According to r²SCAN, HfTi3N4 (Pm-3m) has a bulk modulus of 287 GPa.
According to r²SCAN, RbCuHfS3 (Cmcm) (elements: metals) has a lowest E_f (antisite pair) of 2.21 eV.
At the r2SCAN+rVV10 level, the Sr2C3(001) surface (C2/m, No. 12) shows a surface energy γ of 0.96 J m-2.
At the r²SCAN level, D022 vanadium trialuminide shows an average volume per atom of 14.4 A^3/atom.
According to r2SCAN+rVV10, CaMgS2 (Fd-3m) has an average volume per atom of 20.1 A^3/atom.
At the r²SCAN level, ferroelectric perovskite cadmium titanium oxide (Pna21, No. 33) shows a modulus of rigidity (G) of 81 GPa and a Young's modulus E of 209 GPa. Measurements on CdTiO3 (perovskite, Pnma) find a shear modulus of 98 GPa (isotropic aggregate value).
At the r²SCAN level, Ta4Si3O16 (I-43m, No. 217) shows a modulus of rigidity (G) of 60 GPa and a Young's modulus E of 160 GPa.
According to r²SCAN, the Tb3Pd3Ga8(132) surface (Cmcm, No. 63) has a work function φ of 4.05 eV.
According to G0W0 from r2SCAN, NaLaTe2 (R-3m, No. 166) has a computed G₀W₀ gap of 2.41 eV.
At the r2SCAN+rVV10 level, the T2-MgAl2C2(0001) surface shows a surface energy γ of 1.53 J m-2.
According to r²SCAN, RbScO2 (Pna21, No. 33) has an E_form of -2.91 eV atom⁻¹.
According to r²SCAN, Ni5Sn (C2/m, No. 12) has an E_form of -0.03 eV atom⁻¹.